[DFT-PBEsol] hexagonal ZrNbAs2 (P6_3mc): volume = 19 Å³ per atom
[DFT-HSE06] orthorhombic RhAl3 (Cmcm): density of states within about 0.2 eV of the Fermi level = 0.217 states/eV per atom
[N12] trigonal B3PAsSb (P3m1): volume = 14 Å³ per atom
[DFT-r2SCAN] tetragonal Cs2SrH4 (I4/mmm): static permittivity = 10
[DFT-PBEsol] trigonal RbMgScCl6 (P312) (remark: without LO-TO splitting): top optical phonon = 346 cm⁻¹
[DFT-HSE06] hexagonal Hf2GaN (P6_3/mmc), +0.5% uniaxial strain along [1-100]: calculated band gap = 0.0 eV
[EAM (force field)] monoclinic W2TaMo3 (P2/m): lowest optical phonon at the zone centre (negative if imaginary) = 95.45 cm⁻¹
[r²SCAN+rVV10] LiSrN (P42/mmc): calculated smallest direct gap = 1.188 eV
[WC] cubic Hf2Ru6B (Fm-3m): energy of formation = -0.4 eV per atom
[DFT-HSE06] tetragonal NbCoIrSi2 (I-4m2): shear modulus (Hill average) = 108.7 GPa, Young's modulus (Hill average) = 282.9 GPa, elastic constant C11 = 376.1 GPa, elastic constant C12 = 163.8 GPa, elastic constant C13 = 157.1 GPa, elastic constant C33 = 428.8 GPa
[DFT-r2SCAN] orthorhombic RbCN (Pmmn): volume = 26 Å³ per atom
[DFT (LDA)] tetragonal Pd5AgS (P4/mmm) (remark: doubtful): density of states within about 0.2 eV of the Fermi level = 0.523 states/eV per atom
[DFT-PBEsol] wurtzite CdSe (P63mc), +2.25% shear strain between [1-100] and [0001] (remark: doubtful): lattice thermal conductivity across the c axis at 300 K = 6.977 W/(m K) [lab value: unstrained CdSe (hexagonal, point group 6mm, P63mc): thermal conductivity = 6.2 W/(m K) (single crystal, in the basal plane, 293 K)]
[DFT-HSE06] AgTi5 (P-6m2): density of states within about 0.2 eV of the Fermi level = 0.688 states/eV per atom
[HISS] SrYF5 (P-1): calculated smallest direct gap = 8.883 eV
[SevenNet-0 (machine-learned potential)] tetragonal Mg3Sc4Ru (P4/mmm) (remark: doubtful: it relaxed to a cell whose proportions differ from the given one's by over 8%; without LO-TO splitting): top optical phonon = 227 cm⁻¹
[DFT-PBEsol] rhombohedral AlBAs2 (R3m), at 5 GPa: volume = 17 Å³ per atom
[HSE12] orthorhombic Sn2Si2CGe3 (Amm2), at 2 GPa: volume = 21 Å³ per atom
[r²SCAN+D3(BJ)] tetragonal WRu4Al3 (I4/mmm), -2.25% uniaxial strain along [100], other dimensions held: density of states within about 0.2 eV of the Fermi level = 0.279 states/eV per atom, uniaxial stress, positive in tension = -10.91 GPa
[HISS+SOC] TaNbAs4 (Cm): volume = 18 Å³ per atom
[BEEF-vdW] cubic VMo (Pm-3m): energy of formation = -0.1 eV per atom
[SCAN] rhombohedral NaNiCl3 (R-3): largest spin moment on one atom = 1.625 μB
[vdW-DF-cx] tetragonal Cd2TeO (P-4m2): density of states within about 0.4 eV of the Fermi level = 0.250 states/eV per atom
[DFT (LDA)] tetragonal Ni4GeSi (P4mm): volume = 11 Å³ per atom